Compound & Case & Method & Remark & Result \\
\hline
zircon-type ZrSiO$_{4}$ & $\mathrm{N_{O}}$-$\mathrm{V_{O}}$, Q = 0, S = 1/2, point group ~Cs & r2SCAN on HSE06 geometries & this charge is never the stable one & net spin on all the N atoms 0.11 electrons; net spin on all the O atoms 0.24 electrons; net spin on all the Si atoms 0.45 electrons; net spin on all the Zr atoms 0.20 electrons \\
sinoite (Si$_{2}$N$_{2}$O) & $\mathrm{N_{O}}$-$\mathrm{N_{O}}$, Q = -1, S = 1/2, point group ~Cs & DD-PBE0 on HSE06 geometries & this charge is never the stable one & net spin on all the N atoms 0.98 electrons; net spin on all the O atoms 0.01 electrons; net spin on all the Si atoms 0.01 electrons \\
tetragonal rutile SnO$_{2}$ & $\mathrm{N_{O}}$-$\mathrm{Sb_{Sn}}$, Q = +1, S = 1/2, point group ~Cs & PBEsol on HSE06 geometries & - & net spin on all the N atoms 0.83 electrons; net spin on all the O atoms 0.19 electrons; net spin on all the Sb atoms -0.01 electrons; net spin on all the Sn atoms -0.01 electrons \\
m-ZrO$_{2}$ & $\mathrm{N_{O}}$-$\mathrm{Nb_{Zr}}$, net charge +1, electron spin 1/2, host O site with 3 bonds to Zr averaging 2.09 Å, symmetry close to C1 & DD-PBE0 on HSE06 geometries & this charge is never the stable one & net spin on all the N atoms 0.83 electrons; net spin on all the Nb atoms -0.02 electrons; net spin on all the O atoms 0.20 electrons; net spin on all the Zr atoms 0.00 electrons \\